MACE-MPA-0 (machine-learned potential) run on ZnPb in P4/mmm, #123 (remark: doubtful: this method may have relaxed the cell to another structure than the given one) finished: arithmetic mean of the Voigt and Reuss shear moduli = 3.46 GPa, Young's modulus E in the Hill approximation = 10.08 GPa, Poisson's ratio (Hill) = 0.457, vL (polycrystal) = 2.160 km s⁻¹, polycrystalline shear wave velocity = 0.611 km s⁻¹, θD from elastic constants = 71.51 K
SevenNet-l3i5 (machine-learned potential) run on Ga3AlIn2N6 in P31m, #157 finished: arithmetic mean of the Voigt and Reuss shear moduli = 76.05 GPa, Young's modulus E in the Hill approximation = 196.3 GPa, highest phonon frequency at q = 0 for the cell used in the calculation = 694.9 cm^-1, E_mix (ref. GaAlN2 and GaInN2, both P3m1) = -8.562 meV per atom, Poisson's ratio (Hill) = 0.291, Vickers hardness (empirical model) = 11.48 GPa